DFT results

Within ωB97M-V//r2SCAN+rVV10, the reaction Al* + 3 F* + 2 HI(g) → Al vacancy + AlFI2(g) + 2 HF(g) at a top Al atom (originally bonded to 5 F) on 5-coordinate surface site on α-AlF3(01-12) (surface area of 1.92 nm² per cell) (remark: r2SCAN+rVV10 missed its lab check on which materials etch) is found to have an energy of the overall reaction per atom removed of 6.11 eV.

The reaction Zr* + 4 F* + 4 SiH4(g) → Zr vacancy + ZrH4(g) + 4 SiH3F(g) at a top Zr atom (originally bonded to already come out onto the surface, 6.4 Å from its site, and has 6 F) on fluorine-terminated m-ZrO2(-111) with a F surface density of 18.0 nm⁻² (on a reconstructed surface, cell area 1.33 nm²) was studied in RPBE//r2SCAN+rVV10 (remark: r2SCAN+rVV10 missed its lab check on which materials etch; the surface has many rebuilt forms, and lower ones may exist; the surface is metastable, as it has a lower form), where its energy of the overall reaction per atom removed equals 6.13 eV.

Within HSE06-D3(BJ)//r2SCAN+rVV10, the reaction Zr* + 4 F* + 4 Hacac(g) → Zr vacancy + Zr(acac)4(g) + 4 HF(g) at a top Zr atom (originally bonded to 6 F) on β-ZrF4 (-111) facet (surface area of 1.80 nm² per cell) (remark: r2SCAN+rVV10 missed its lab check on which materials etch) is found to have an energy of the overall reaction per atom removed of 2.59 eV.

The reaction Hf* + 4 F* + 3 HBr(g) → Hf vacancy + HfFBr3(g) + 3 HF(g) at a top Hf atom (originally bonded to 5 F and 1 O) on amorphous HfO2 with 6.7 F/nm² (surface area of 1.19 nm² per cell) was studied in r2SCAN+rVV10 (remark: this method missed its lab check on which materials etch; one patch of a glass that a learned potential made; the surface is metastable, as it has a lower form), where its energy of the overall reaction per atom removed equals 4.87 eV.